Crystal	System	Method	Remark	Result
C49-TiSi2(021)/Si(110):Te_Si, interface site	2D concentration of 1.19×10¹⁴ atoms per cm²	HSE06 hybrid DFT	the contact is strongly strained; the reference site may not be converged; an idealized interface; the same calculation in r2SCAN failed its lab check	segregation energy from bulk Si -2.67 eV; difference in dopant formation energy, interface minus bulk C49-TiSi2 -2.02 eV; ΔE_part = E(in C49-TiSi2) − E(in Si) -0.66 eV
Al0.25Ga0.75As on (001) GaAs with Se substitution for As at the interface	2D concentration of 1.56×10¹⁴ atoms per cm²	r2SCAN meta-GGA	-	segregation energy from bulk GaAs -0.04 eV; segregation energy from bulk Al0.25Ga0.75As 0.00 eV; solute energy within Al0.25Ga0.75As referenced to that within GaAs -0.04 eV
Si-for-Ga substitution at the Au/GaAs interface, Au(001) on GaAs(001)	2D concentration of 1.56×10¹⁴ atoms per cm²	r2SCAN meta-GGA	the reference site may not be converged; a lone dopant may differ; an idealized interface; this method failed its lab check on Si and Ge	segregation energy from bulk GaAs -1.13 eV
substitutional Sn on Ge or Si sites at the Si0.5Ge0.5/Ge(001) interface	2D concentration of 1.55×10¹⁴ atoms per cm²	HSE06 hybrid DFT	the alloy is an ordered stand-in	segregation energy from bulk Ge -0.02 eV; segregation energy from bulk Si0.5Ge0.5 -0.02 eV; E(impurity in Si0.5Ge0.5) − E(impurity in Ge) 0.01 eV; shift in band alignment of Si0.5Ge0.5 with respect to germanium 0.00 eV
zinc substituted for gallium or indium at the interface between In0.5Ga0.5As and the InP(001) substrate	2D concentration of 0.72×10¹⁴ atoms per cm²	r2SCAN meta-GGA	-	segregation energy from bulk InP -0.16 eV; segregation energy from bulk In0.5Ga0.5As 0.04 eV
interstitial Cl at the NiSi2(001)/Si(001) interface	2D concentration of 0.84×10¹⁴ atoms per cm²	r2SCAN meta-GGA	another sort of site lies lower; an idealized interface; this method failed its lab check	segregation energy from bulk Si -1.82 eV; segregation energy from bulk NiSi2 -4.65 eV; Δφ_Bn, doped minus clean interface 0.13 eV
iron substituted for gallium or indium at the interface between In0.25Ga0.75As and the GaAs(001) substrate	2D concentration of 1.56×10¹⁴ atoms per cm²	HSE06 hybrid DFT	-	segregation energy from bulk GaAs -0.11 eV; segregation energy from bulk In0.25Ga0.75As 0.01 eV; solute energy within In0.25Ga0.75As referenced to that within GaAs -0.11 eV; change in the band discontinuities ΔE_v and ΔE_c (In0.25Ga0.75As minus GaAs) 0.01 eV
(001)-oriented TiSi contact on (111)-oriented silicon, with boron substituted for silicon at the interface	2D concentration of 0.49×10¹⁴ atoms per cm²	r2SCAN meta-GGA	another sort of site lies lower; the contact is strongly strained; the reference site may not be converged; an idealized interface; this method failed its lab check	segregation energy from bulk Si -0.43 eV; segregation energy from bulk TiSi -0.81 eV
Si in place of Ge at the interface of NiGe(001) on Ge(001)	1.03×10¹⁴ per cm²	HSE06 hybrid DFT	the contact is strongly strained; an idealized interface; the same calculation in r2SCAN failed its lab check	segregation energy from bulk Ge -0.38 eV; segregation energy from bulk NiGe -0.05 eV; E(impurity in NiGe) − E(impurity in Ge) -0.34 eV
GaAs/Ge(110) heterojunction with Sn replacing an interfacial Ge atom	2D concentration of 0.73×10¹⁴ atoms per cm²	r2SCAN meta-GGA	-	segregation energy from bulk Ge -0.10 eV; shift in band alignment of GaAs with respect to germanium 0.00 eV
Zn substituting for In at the TiN(001)/InP(001) interface	2D concentration of 1.43×10¹⁴ atoms per cm²	HSE06 hybrid DFT	a nearly equal site gives another shift; the reference site may not be converged; an idealized interface; the same calculation in r2SCAN failed its lab check on Si and Ge	segregation energy from bulk InP -0.73 eV
interstitial fluorine atom at the interface of In0.25Ga0.75As grown on (001)-oriented GaAs	2D concentration of 1.56×10¹⁴ atoms per cm²	r2SCAN meta-GGA	-	segregation energy from bulk GaAs -0.22 eV; segregation energy from bulk In0.25Ga0.75As 0.00 eV; solute energy within In0.25Ga0.75As referenced to that within GaAs -0.22 eV
Sn in place of Si at the interface of TiSi(010) on Si(110)	1.59×10¹⁴ per cm²	HSE06 hybrid DFT	the contact is strongly strained; an idealized interface; the same calculation in r2SCAN failed its lab check	segregation energy from bulk Si -0.80 eV; segregation energy from bulk TiSi -2.40 eV; E(impurity in TiSi) − E(impurity in Si) 1.61 eV
interstitially incorporated F at the boundary between C49-TiSi2(131) and the Si(111) substrate	2D concentration of 1.3×10¹⁴ atoms per cm²	r2SCAN meta-GGA	another sort of site lies lower; a lone dopant may differ; an idealized interface; this method failed its lab check	segregation energy from bulk Si -1.50 eV; difference in dopant formation energy, interface minus bulk C49-TiSi2 -3.67 eV; ΔE_part = E(in C49-TiSi2) − E(in Si) 2.17 eV; Δφ_Bn, doped minus clean interface -0.13 eV
Ge/Si(110) heterojunction with Pb on an interfacial Ge or Si site	2D concentration of 1.59×10¹⁴ atoms per cm²	HSE06 hybrid DFT	-	segregation energy from bulk Si 0.00 eV; segregation energy from bulk Ge -0.02 eV; partitioning energy (bulk Ge minus bulk Si) 0.02 eV; change in band offsets (germanium relative to silicon) -0.01 eV
H_i at the Y3Si5(0001)/Si(111) interface	2D concentration of 0.65×10¹⁴ atoms per cm²	r2SCAN meta-GGA	an idealized interface; this method failed its lab check	segregation energy from bulk Si -2.53 eV; segregation energy from bulk Y3Si5 -0.59 eV; Δφ_Bn, doped minus clean interface 0.00 eV
(101)-oriented TiSi contact on (001)-oriented silicon, with aluminum substituted for silicon at the interface	2D concentration of 0.84×10¹⁴ atoms per cm²	r2SCAN meta-GGA	an idealized interface; this method failed its lab check	segregation energy from bulk Si -1.23 eV; segregation energy from bulk TiSi -1.01 eV; Δφ_Bn, doped minus clean interface 0.05 eV
phosphorus replacing silicon at the interface between NiSi(001) and Si(001)	2D concentration of 0.56×10¹⁴ atoms per cm²	r2SCAN meta-GGA	the contact is strongly strained; the reference site may not be converged; an idealized interface; this method failed its lab check	segregation energy from bulk Si -0.78 eV; segregation energy from bulk NiSi -0.92 eV
substitutional Se at the SiO2/Si(001) interface, Si site, graded interface model	2D concentration of 1.69×10¹⁴ atoms per cm²	r2SCAN meta-GGA	another sort of site lies lower; a lone dopant may differ; an idealized interface; this method failed its lab check	segregation energy from bulk Si -0.95 eV; ΔV_dopant (electron energy, SiO2 − Si) -0.01 eV
substitutional Y on the Ni site at the NiSi2(110)/Si(110) interface	2D concentration of 1.59×10¹⁴ atoms per cm²	r2SCAN meta-GGA	another sort of site lies lower; a lone dopant may differ; an idealized interface; this method failed its lab check	segregation energy from bulk NiSi2 -2.38 eV; Δφ_Bn, doped minus clean interface -0.19 eV
GaP/Si(001) heterojunction with Bi replacing an interfacial Si atom	2D concentration of 1.69×10¹⁴ atoms per cm²	HSE06 hybrid DFT	-	segregation energy from bulk Si 0.04 eV
interstitial Cl atom at the interface between C54-TiSi2(311) and the Si(111) substrate	2D concentration of 1.3×10¹⁴ atoms per cm²	r2SCAN meta-GGA	another sort of site lies lower; the contact is strongly strained; an idealized interface; this method failed its lab check	segregation energy from bulk Si -1.76 eV; ΔE_seg from C54-TiSi2 -3.16 eV; ΔE_part (C54-TiSi2 − Si) 1.41 eV
Pt in place of Er at the interface of Er3Si5(0001) on Si(111)	1.3×10¹⁴ per cm²	r2SCAN meta-GGA	another sort of site lies lower; an idealized interface; this method failed its lab check	segregation energy from bulk Er3Si5 0.12 eV; Δφ_Bn, doped minus clean interface 0.16 eV
(110)-oriented MoSi2 contact on (001)-oriented silicon, with indium substituted for silicon at the interface	2D concentration of 1.12×10¹⁴ atoms per cm²	HSE06 hybrid DFT	an idealized interface; the same calculation in r2SCAN failed its lab check	segregation energy from bulk Si -1.32 eV; segregation energy from bulk MoSi2 -1.96 eV; E(impurity in MoSi2) − E(impurity in Si) 0.64 eV; Δφ_Bn, doped minus clean interface 0.03 eV